Computed values

H4KRb2Tl (Cmmm, no. 65), on the lattice of CsRb2KH4; HSE (remark: without LO-TO splitting); highest Γ-point phonon frequency: 715 cm-1
CaMgS2 (Cmcm); LDA; average electron effective mass: 0.57 m₀